DFT results

HfSe3 (space group P21/m, no. 11), +1.5% uniaxial strain along [010] by HSE06+D3 → computed minimum direct band gap 1.471 eV, strain energy 2.422 meV atom⁻¹, uniaxial stress (tension positive) 1.915 GPa
Ta2VPd9 (space group P4/mmm) by PBEsol → enthalpy of formation -0.36 eV per atom
cubic NbC by PBEsol → ρ 7.946 g/cc, average nearest-neighbour interatomic distance 2.221 Å, a 4.443 Å, average nearest-neighbor distance at the 6-coordinate Nb site 2.221 Å; vs measured: density 7.82 g/cm³ (cubic, theoretical (fully dense)), a = 4.461 Å (γ, fcc (rock-salt))
HgPb2O2Cl2 (space group C2/m, no. 12) by rev-vdW-DF2 → median photon energy of the optical transitions 5.876 eV